Computed values

Task: estimate the PBE0-D3(BJ)/SMD//B3LYP-D4 result for the aqueous cleavage of the Si-O bond of Si(OH)3-OB(OH)3⁻ (a cluster model of borosilicate glass) by HF with H3PO4 (3 further explicit waters, etchant at 1 mol/L, its parts already together, associative path) (remark: this method missed its lab check; in ωB97M-V/SMD it lies below a neighboring minimum, so is no barrier from that side).
Answer: free energy of the hydrogen-transfer transition state TS2 with respect to the isolated reactants at 25 °C 6.2 kJ/mol

Q: What does PBE0-D3(BJ)/SMD//B3LYP-D4 give for the wet-etch reaction in which liquid water breaks the Ge-Ge bond of germanium modeled as a GeH2(GeH3)-GeH3 cluster (+6 explicit H2O, pure H2O, direct, no adduct) (remark: this method missed its lab check; in ωB97M-V/SMD it lies below a neighboring minimum, so is no barrier from that side)?
A: The free energy of the hydrogen-transfer transition state TS2 with respect to the isolated reactants at 25 °C is 147.4 kJ/mol.